We ran HSE06 on r2SCAN geometries on an O atom (bonded to 3 Ga at 1.81 to 2.16 Å) in a-Ga-Zn-O (cation ratio Ga:Zn = 5:1) (pristine, quenched model 4) (remark: such values missed their lab check; a learned potential made the glass) and found that its C_Q(¹⁷O) is 6.06 MHz.
We ran transition-state theory on RPBE//r2SCAN+rVV10 on the etch step (*Ge)2(*GeF)GeF + H2O(g) + H2O(g) → (*Ge)2(*GeF)Ge(OH) + HF(g) + H2O(g) (H2O replacing F, with a second H2O as the proton's relay) on (2×1) Ge(100) with one fluorine atom chemisorbed on each atom of the surface dimers (in-plane cell area of 1.28 nm²) (remark: r2SCAN+rVV10 missed its lab check on barriers; the products lie above the transition state) and found that its log₁₀ of the surface reaction rate constant k (s⁻¹) from the adsorbed state at 25 °C is 9.6 and its log₁₀ of the surface reaction rate constant k (s⁻¹) from the adsorbed state at 250 °C is 10.5.
When the removal of one surface atom as SrF2(g) on rearranged form of hydroxylated tetragonal SrTiO3(001), SrO-ended, with OH that bridge two Sr and lattice OH, after replacing 6.6 OH per nm² by F (1.21 nm² cell) is calculated with r2SCAN+rVV10 (remark: not checked against measurements; an upper bound), the removal energy of the most easily removed site found, with surface species providing any ligands is 4.39 eV.
We ran DFT (PBEsol) on the band of the antisymmetric N-C stretch of CH3 bonded to N (mixed with the rock of CH3 bonded to N; the higher in wavenumber of 2 such; one mode per cell) at the reacting site before the step NMe2* + H* → HNMe2 (earlier: HNMe2 dissociates at a bond to H) on pristine Rh(111) (simulation cell of 1.0 nm²) (remark: not checked against measurements) and found that its infrared intensity per cell for polarization perpendicular to the surface is 0.0 km/mol.